rhombohedral NbBi2CaO6 (R3) | HSE06 | electronic DOS in a window of about ±0.2 eV centered on the Fermi energy 0.147 states/eV per atom
orthorhombic Pb3Sn5Si2 (Imm2) | PBEsol | electronic DOS in a window of about ±0.2 eV centered on the Fermi energy 0.162 states/eV per atom
hexagonal Pt3V (P63/mmc), spins ferromagnetic | r2SCAN+rVV10 | electronic DOS in a window of about ±0.2 eV centered on the Fermi energy 0.867 states/eV per atom | spin polarization near the Fermi level 49.74 % | maximum spin magnetic moment on a single atom 1.192 μ_B [expt.: Pt3V (phase not stated): ordered moment 1 μB (for V, 1.7 K, atomically ordered)]
TiAl2 (Cmmm), +2.25% shear strain between [001] and [010] | PBEsol | electronic DOS in a window of about ±0.2 eV centered on the Fermi energy 0.447 states/eV per atom | strain energy 2.549 meV per atom | τ 2.343 GPa
monoclinic Fe5Ir (C2/m) | r2SCAN | electronic DOS in a window of about ±0.2 eV centered on the Fermi energy 1.479 states/eV per atom
W2B (I4/mcm), at 6 GPa | r2SCAN-L | electronic DOS in a window of about ±0.2 eV centered on the Fermi energy 0.556 states/eV per atom
tetragonal AlFeGe (I4mm) | WC | electronic DOS in a window of about ±0.2 eV centered on the Fermi energy 0.263 states/eV per atom | mean carrier speed at the Fermi energy 4.366 10⁵ m/s | spin polarization near the Fermi level 65.43 % | maximum spin magnetic moment on a single atom 1.123 μ_B
tetragonal Pt5GeP (P4/mmm) | HISS | electronic DOS in a window of about ±0.2 eV centered on the Fermi energy 0.288 states/eV per atom